{"compound": "(2×1) reconstruction of clean Si(001)", "system": "band of the Si-Si stretch of SiH2 bonded to two Si (mixed with the motion of the slab's own bonds; the higher in wavenumber of 2 such; one mode per cell) at the reacting site after the step SiH2(g) → SiH2* (at the two atoms of one dimer (bare Si and bare Si)), 2.4 nm² cell", "method": "rev-vdW-DF2", "remark": "not checked against measurements; the product may have lower forms", "out-of-plane IR intensity per cell [km/mol]": 0.1}
{"compound": "low-cristobalite SiO2(101) (single-silanol coverage: 4.9 nm⁻²)", "system": "band of the symmetric C-H stretch of CH3 bonded to O (one mode per cell) at the reacting site after the step O-H* + Hf(MeCp)2Me(OMe) → O-Hf(MeCp)2(OMe)* + CH4, 1.6 nm² cell", "method": "GGA-PBEsol", "remark": "not checked against measurements; the product may have lower forms", "out-of-plane IR intensity per cell [km/mol]": 20}